Computed values

Task: estimate the r2SCAN+U+rVV10 result for Rb2KVCl6 (C2/m).
Answer: magnetization M 0.20 Bohr magnetons per atom

Task: estimate the r2SCAN+rVV10 result for Eu3O5H4 (P-3m1).
Answer: intraband plasma frequency 0.63 eV, rms Fermi velocity ⟨v_F²⟩^(1/2) 1.04 ×10⁵ m/s, bulk resistivity × electron mean free path 196 ×10⁻¹⁶ Ω m², lowest free-carrier plasma energy 0.32 eV, largest principal value of ω_p 0.74 eV and product of resistivity and electron mean free path along the most favourable axis 140 ×10⁻¹⁶ Ω m²

Q: What does r2SCAN meta-GGA give for SnIrHf6 (R-3)?
A: The mean Bader effective charge Q_B of Hf is 0.73 e, the mean Bader effective charge Q_B of Ir is -2.89 e and the mean Bader effective charge Q_B of Sn is -1.49 e.

Task: estimate the r2SCAN+rVV10 result for Sn4AlS6 (Cc).
Answer: avg. Bader vol. (Al) 5.1 Å³, avg. Bader vol. (Sn) 25.1 Å³ and avg. Bader vol. (S) 30.5 Å³

Q: What does r2SCAN+rVV10 give for Sn3BiSe6 (P21/m)?
A: The intraband plasma frequency is 1.63 eV, the rms Fermi velocity ⟨v_F²⟩^(1/2) is 3.51 ×10⁵ m/s, the bulk resistivity × electron mean free path is 67.4 ×10⁻¹⁶ Ω m², the lowest free-carrier plasma energy is 0.82 eV, the largest principal value of ω_p is 2.39 eV and the product of resistivity and electron mean free path along the most favourable axis is 31.8 ×10⁻¹⁶ Ω m².

Task: estimate the r2SCAN meta-GGA result for Ni3Co (I4/mmm).
Answer: unscreened free-carrier plasma energy ħω_p 6.86 eV, smallest eigenvalue of the unscreened plasma frequency tensor 6.53 eV, lowest plasmon excitation energy 11.62 eV, −ε′/ε″ (633 nm) 0.45, solar absorptance of an opaque sample 28 % and T_lum (film thickness 10 nm) 17 %

Task: estimate the r2SCAN+U+rVV10 result for MnIn5Br8 (R3m).
Answer: electric field gradient V_zz at Mn -0.12 ×10²¹ V/m², Mn quadrupolar asymmetry parameter η_Q 0.00, Mn quadrupolar coupling magnitude 0.956 MHz and highest Mn NQR frequency 0.287 MHz

Task: estimate the r2SCAN meta-GGA result for InNd2Ge2 (P4/mbm).
Answer: NN Ge–Ge separation 2.51 Å, nearest-neighbour In–Ge distance 3.02 Å and nearest-neighbour Nd–Ge distance 3.07 Å

Task: estimate the r2SCAN + SOC result for AlReSi (P4/nmm).
Answer: valence-band spin splitting Δ_v 0.00 meV, VB spin-splitting coefficient α 0.00 eV Å, spin splitting of the conduction band 0.00 meV and SOC-induced spin-splitting parameter α (conduction band) 0.00 eV Å

Task: estimate the r2SCAN meta-GGA result for Al3Pt4ScCa2 (P-4m2).
Answer: absorptive part of the interband relative permittivity at 3 eV 8.0 and absorptive part of the interband relative permittivity at 5 eV 6.2

Q: What does r2SCAN + SOC give for V6O7F5 (P1)?
A: The MAE density is 0.051 MJ/m³, the MAE is 0.010 meV per magnetic atom and the spin magnetization μ₀M is 0.66 T.

Task: estimate the r2SCAN+rVV10 result for C16H10O5 (Pc).
Answer: nearest-neighbour C–H distance 1.08 Å, nearest-neighbour C–O distance 1.21 Å and NN C–C separation 1.38 Å